Calculated properties

[GGA-PBE] TiSiC2 (space group P63mc): C13 = 116.7 GPa, C33 = 256.7 GPa, C44 = 53.59 GPa, ν (Hill average) = 0.309, polycrystalline longitudinal sound velocity = 8.949 km/s, speed of sound (shear waves, polycrystal) = 4.701 km/s